Simulation summary

r2SCAN+SOC predicts that tetragonal Pt3Al [P4/mbm] has a density of states N(E) averaged over approximately E_F ± 0.4 eV of 0.518 states/eV per atom.

r2SCAN+SOC predicts that Mg2Au3Bi [P4/mmm] has a density of states N(E) averaged over approximately E_F ± 0.4 eV of 0.374 states/eV per atom.

r²SCAN gives the neutral point defect O_i in Li2WF6 [P-31m] (27-atom cell) a density of states N(E) averaged over approximately E_F ± 0.4 eV of 0.574 states/eV per atom.

LDA predicts that the point defect I_Te in MoCu3Te4 [P-43m] (1 in 16) has a density of states N(E) averaged over approximately E_F ± 0.4 eV of 0.731 states/eV per atom.

HSEsol predicts that the point defect Ga_Ti in hexagonal close-packed Ti (5.56% Ga) has a density of states N(E) averaged over approximately E_F ± 0.4 eV of 0.637 states/eV per atom.

r2SCAN+rVV10 gives a neutral Ta vacancy in TaGe2 [P3212] (27-atom cell) a density of states N(E) averaged over approximately E_F ± 0.4 eV of 0.314 states/eV per atom.

HSE06 predicts that Pd6CuGa [P4/mmm] has a density of states N(E) averaged over approximately E_F ± 0.4 eV of 0.653 states/eV per atom.

HSE06 gives Hf6CuGa2 [P-62m] a density of states N(E) averaged over approximately E_F ± 0.4 eV of 0.605 states/eV per atom.